Computed values

HSE run on Ge dangling bond (backed by two Si and one Ge) with N in place of the Ge near the interface of SiO2 on relaxed Si0.5Ge0.5(001), distance from interface 1 into the Si0.5Ge0.5: 0.9 Å (remark: one site in one model; not checked against measurements) finished: passivation reaction energy (negative if exothermic) exchanging atoms with N2 molecules and Ge (Fermi level at mid-gap of Si0.5Ge0.5) = -0.34 eV